Computed values

alpha-manganese dioxide by r²SCAN+U → energy above hull 8 meV/atom, density 4.27 g/cm³; vs measured: density = 4.21 g/cm³ (α)
Rb2PuI2Br4 (space group C2/m) by r²SCAN+rVV10 → distance to the next valence band of its spin 0.16 eV
MgIr4B3 (space group Pmmm) by r²SCAN → energy of formation -0.39 eV/atom
Sc2GaN (space group R-3m) by r²SCAN → permittivity at 633 nm (ε1) 3.6, permittivity at 633 nm (ε2) 12
TbMn6Sn6 (space group P6/mmm), 119Sn Mössbauer spectrum by r²SCAN → mean isomer shift against CaSnO3 or SnO2 1.93 mm/s
TaPd12Ga3 (space group P4/mmm) by r²SCAN → plasma frequency 3.22 eV, rms Fermi velocity 3.29 ×10⁵ m/s, resistivity times mean free path 17.9 ×10⁻¹⁶ Ω m², lowest plasma frequency 2.36 eV, highest plasma frequency 3.58 eV, resistivity times mean free path along best axis 15.5 ×10⁻¹⁶ Ω m²
Pd2Cu2P (space group Ccc2) by r²SCAN → mean interband ε2 from 800 to 2500 nm 29
ScZrCoZn (space group P4mm) by r²SCAN → volume 17.3 Å³/atom
YScPd2Al4 (space group Amm2) by r²SCAN → states at the Fermi level 0.43 per eV per atom
RbSr2RuO5 (space group Immm) by r²SCAN → computed band gap 1.44 eV
La2CuAg3Sn4 (space group P-4m2) by r²SCAN → volume 24.0 Å³/atom
C20H18O2 (space group P-1) by r²SCAN+rVV10 shifted to the HSE06 gap → refractive index at 589 nm (at 20° from c) 1.66, refractive index at 589 nm (at 41° from a) 1.86, refractive index at 589 nm (at 52° from b) 1.90